Simulation summary

DD-RSH-CAM predicts that C on Zn's site in MgZnSe2 (P-4m2) (an ordered alloy) has a distance from the C atom to its nearest neighbour, Se (charge +2) of 2.00 Å, a displacement of the C atom from the lattice site (charge +2) of 0.02 Å, a distance from the C atom to its nearest neighbour, Se (charge +1) of 1.92 Å, a displacement of the C atom from the lattice site (charge +1) of 0.62 Å, a distance from the C atom to its nearest neighbour, Se (charge 0) of 2.24 Å and a displacement of the C atom from the lattice site (charge 0) of 0.01 Å.